A Ga atom (bonded to 4 O; 3.71 Å from the defect) at interstitial H (charge -1; as H on metal; nearest metals Zn at 1.6 Å, Zn at 1.8 Å, Ga at 3.0 Å, Zn at 3.4 Å and Zn at 3.4 Å) in amorphous InGaZnO4 generated with a cooling rate of 3 K/ps was studied in DFT (r2SCAN) (remark: not checked against measurements; a learned potential made the glass; usually not the lowest form at this charge; includes a lasting rearrangement of the glass; without the cell's charged background, about 0.2 eV higher per unit of positive charge; with the core hole its sign may differ), where its initial-state Ga 1s binding-energy shift (relative to its element's mean in the defect-free film) equals -0.25 eV and its initial-state Ga 1s binding-energy shift (relative to the same atom without the defect) equals 0.06 eV.